With r²SCAN+rVV10, we obtain for a 3-layer stack of α-In2Se3 (fourfold side down) in AbBcA CbBaC AbBcA stacking (bottom-up stacking notation, uppercase anions) (remark: not checked against measurements; rough, as the gap is nearly or fully closed) a share of the conduction band minimum on layer 2 from the bottom of 0.00 % and a share of the conduction band minimum on layer 3 from the bottom of 100 %.
Calculations on a vertical heterostructure of bottom MoS2 (AbA), middle WS2 (BcB) and top MoS2 (CbC) monolayers (bottom-up stacking notation, uppercase anions, strained into a commensurate 1×1 cell) with r²SCAN+rVV10 (remark: not checked against measurements) yield a share of the conduction band minimum on layer 2 from the bottom of 0.00 % and a share of the conduction band minimum on layer 3 from the bottom of 0.00 %.
Calculations on a stack of WSe2, MoSe2 and WSe2 (bottom to top) in AbA BcB AbA stacking (sites lettered from the bottom, anions in capitals, strained to a common lattice) with HSE06 on r²SCAN+rVV10 geometries (remark: not checked against measurements) yield a share of the conduction band minimum on layer 2 from the bottom of 100 % and a share of the conduction band minimum on layer 3 from the bottom of 0.00 %.
With rev-vdW-DF2 with spin-orbit coupling, we obtain for a 3-layer stack of WSi2N4 in AbBcBbA CaAbAaC AbBcBbA stacking (sites lettered from the bottom, anions in capitals) (remark: not checked against measurements) a share of the conduction band minimum on layer 2 from the bottom of 0.00 % and a share of the conduction band minimum on layer 3 from the bottom of 50 %.
Calculations on a stack of α-In2Se3-type Ga2Se3 (fourfold side down), α-In2Se3-type Ga2Se3 (fourfold side up) and α-In2Se3-type Ga2Se3 (fourfold side down) (bottom to top) in AbBcA BaCcB CaAbC stacking (bottom-up stacking notation, uppercase anions) with r²SCAN+rVV10 (remark: not checked against measurements) yield a share of the conduction band minimum on layer 2 from the bottom of 46 % and a share of the conduction band minimum on layer 3 from the bottom of 39 %.
With rev-vdW-DF2 with spin-orbit coupling, we obtain for a stack of α-In2Se3-type In2S3 (fourfold side down), α-In2Se3-type In2S3 (fourfold side down) and α-In2Se3-type In2S3 (fourfold side up) (bottom to top) in AbBcA BcCaB CbAaC stacking (sites lettered from the bottom, anions in capitals) (remark: not checked against measurements; rough, as the gap is nearly or fully closed) a share of the conduction band minimum on layer 2 from the bottom of 10 % and a share of the conduction band minimum on layer 3 from the bottom of 2 %.
With HSE06 on r²SCAN+rVV10 geometries, we obtain for 3-layer MoS2 with AbA BcB CbC stacking (bottom-up stacking notation, uppercase anions) (remark: not checked against measurements) a share of the conduction band minimum on layer 2 from the bottom of 0.00 % and a share of the conduction band minimum on layer 3 from the bottom of 0.00 %.
Calculations on a 3-layer stack of BN in Ab Bc Ca stacking (sites lettered from the bottom, anions in capitals) with r²SCAN+rVV10 (remark: not checked against measurements) yield a share of the conduction band minimum on layer 2 from the bottom of 45 % and a share of the conduction band minimum on layer 3 from the bottom of 41 %.
With r²SCAN+rVV10, we obtain for parallel-stacked 3-layer WSe2 with an AbA BcB AbA sequence (bottom-up stacking notation, uppercase anions) (remark: not checked against measurements) a share of the conduction band minimum on layer 2 from the bottom of 41 % and a share of the conduction band minimum on layer 3 from the bottom of 29 %.
Calculations on a 3-layer stack of MoSi2N4 in AbBcBbA BcCaCcB CbBaBbC stacking (bottom-up stacking notation, uppercase anions) with r²SCAN+rVV10 (remark: not checked against measurements) yield a share of the conduction band minimum on layer 2 from the bottom of 100 % and a share of the conduction band minimum on layer 3 from the bottom of 0.00 %.
Calculations on a 3-layer stack of GaS in AbbA CaaC AbbA stacking (sites lettered from the bottom, anions in capitals) with HSE06 on r²SCAN+rVV10 geometries (remark: not checked against measurements) yield a share of the conduction band minimum on layer 2 from the bottom of 56 % and a share of the conduction band minimum on layer 3 from the bottom of 22 %.